Computed values

compound & symmetry & case & theory & remark & electron effective mass [m_e] \\
\hline
KNaCs2Se2 & P4mm & - & LDA & - & 0.34 \\
tetragonal BaHN & I4mm & - & r2SCAN & - & 0.45 \\
trigonal BaInP & P3m1 & - & PBEsol & doubtful: two programs disagree under PBEsol & 1.15 \\
orthorhombic Rb$_3$K$_3$OSe$_2$ & Fmm2 & - & r2SCAN & - & 0.34 \\
monoclinic MgV$_2$Cl$_6$ & C2/m & - & r2SCAN+D3(BJ) & not the ground state; doubtful & 1.95 \\
orthorhombic MgZnGeO$_4$ & Cmc2$_1$ & - & LDA & - & 0.27 \\
rhombohedral InGa$_4$P$_2$As$_3$ & R3m & - & PBEsol+D3(BJ) & - & 0.04 \\
Lu2Sc2S4Br3Cl & Fmm2 & - & r2SCAN+D3(BJ) & - & 1.65 \\
orthorhombic Cs$_2$ZnI$_3$Cl & Immm & - & r2SCAN+D4 & - & 0.50 \\
rhombohedral Hf$_3$Si$_4$C$_7$ & R3m & - & PBEsol & doubtful & 0.58 \\
rhombohedral H$_4$PbNCl$_3$ & R3 & - & mBJ & - & 0.64 \\
rhombohedral Mg$_2$Zn$_3$O$_5$ & R3m & - & PBEsol & - & 0.22 \\
orthorhombic MgCu$_2$SiS$_2$Se$_2$ & Fmm2 & - & PBEsol & - & 0.18 \\
trigonal Ga$_5$BN$_6$ & P3m1 & - & PBEsol & - & 0.21 \\
monoclinic RbVOBr$_2$Cl$_2$ & C2 & - & PBEsol & doubtful & 2.37 \\
La2B2O4SeS & Cm & - & r2SCAN+D3(BJ) & doubtful & 3.78 \\
Cs2NaLuI6 & Fm-3m & - & N12 & doubtful & 1.01 \\
LiCd2GaS4 & I-42m & - & AM05 & - & 0.21 \\
monoclinic Ca$_2$ZnO$_2$I$_2$ & C2/m & - & PBEsol & - & 0.32 \\
RbBaSrO6I & R3 & - & PBEsol & - & 0.60 \\
rhombohedral Ba$_2$LaBiO$_6$ & R-3 & - & HSE06 & - & 0.50 \\
LiZnNO4 & I-4 & - & MS-PBEl & - & 0.59 \\
tetragonal Rb$_2$NbO$_3$F & I4mm & - & r2SCAN & doubtful & 0.46 \\
monoclinic Lu$_2$B$_2$O$_4$SeS & Cm & - & r2SCAN+D3(BJ) & - & 0.96 \\
rhombohedral MgZnO$_2$ & R3m & ε$_{biax}$ = +2% in the (0001) plane, all other strains zero & GLLB-SC & - & 0.32 \\
tetragonal B$_2$NP & I-42d & - & r2SCAN & doubtful & 0.37 \\
orthorhombic CsRb$_2$LiF$_4$ & Imm2 & - & PBEsol & - & 0.49 \\
monoclinic Mg$_2$Cd$_4$S$_3$Se$_3$ & P2/m & - & r2SCAN & - & 0.21 \\
tetragonal AlB$_2$N$_2$P & I-4m2 & - & mBJ & - & 0.41 \\
cubic Mg$_4$AlNbO$_8$ & F-43m & - & TASK & doubtful & 3.05 \\
rhombohedral NaLuSb$_2$O$_6$ & R3 & - & r2SCAN & - & 0.48 \\
rhombohedral Zn$_3$HgS$_2$Se$_2$ & R3m & - & TASK & - & 0.19 \\